clean GaAs(110) surface, Cl atom (in ClMoO2; bonded to Mo) of the adsorbed product of the step MoO2Cl2 → MoO2Cl* + Cl*, areal coverage of 0.74 per square nanometer by r2SCAN on r2SCAN+rVV10 geometries (remark: the product may have lower forms; less sure, as electrons probably drifted into a level that the hole pulls down) → Bader charge of Cl with the core hole (hole charge included) 0.11 e, core-hole-induced increase in the adsorbate's Bader electron count (overestimates CT) 0.57
clean Mo(110) surface, Cl atom (bonded to Al, and to Mo of the surface) of intact adsorbed AlMe2Cl, areal coverage of 0.89 per square nanometer by r2SCAN on r2SCAN+rVV10 geometries (remark: at best metastable, as a reacted form is lower) → ground-state QTAIM charge of Cl -0.78 e, Bader charge of Cl with the core hole (hole charge included) -0.14 e, core-hole-induced increase in the adsorbate's Bader electron count (overestimates CT) 0.53